At the r2SCAN on HSE06 geometries level, Tc incorporated on the Zr sublattice (Tc_Zr) in m-zirconia (charge +1, spin 1, about C1 symmetry, nucleus: Zr with 7 O at 2.04 to 2.28 Å, 3.43 Å from the atom with the most spin) (remark: hardly checked against measurements for such a metal; the isotropic part is numerically unsure by about 3 MHz; the isotropic part lacks core polarization; in a test radical the isotropic part was over 25% off the all-electron value) shows an isotropic ⁹¹Zr HFCC of -5.68 MHz.